PBEsol predicts that the (010) facet of SrGaBi intermetallic [No. 62] (9.7 Å film) has a γ_surf of 0.64 J/m^2.

SOGGA11 gives Fe6GaSi (iron gallium silicide) [No. 123] a mean density of states in a window of roughly ±0.4 eV centred on EF of 1.128 states/eV per atom, a spin polarization near EF of 12.78 % and a maximum local spin moment of 2.438 μB.

PBEsol predicts that Y2Ge3 (yttrium germanide) [No. 71] has a bulk modulus B0 of 82 GPa.

SG4 gives a neutral Ta antisite on the Al site (Ta(Al)) (next to 6 Al and 6 Ta) in TiTaAlC (titanium tantalum aluminum carbide) [No. 187] (32-atom cell, from the pure elements) (remark: doubtful: it includes the strain energy of another functional's geometry) a defect formation enthalpy ΔHf of 1.50 eV.

vdW-DF2 predicts that the (001) surface of TiTa5W6 [Immm] (13.6 Å film) (remark: doubtful: it includes the strain energy of another functional's geometry) has a γ_surf of 2.40 J/m^2.

r2SCAN gives GeSiN2O [No. 9] a median of the optical transition energies of 10.60 eV.

r2SCAN predicts that Cd substituting for Sb (site 3 of 3) in a sheet of ScSb3Se4Te2 (1 in 6) (remark: doubtful) has a workfunction of 6.08 eV.

r2SCAN+D3(BJ) gives Te3SeO8 [Pm] a calculated energy gap of 3.74 eV.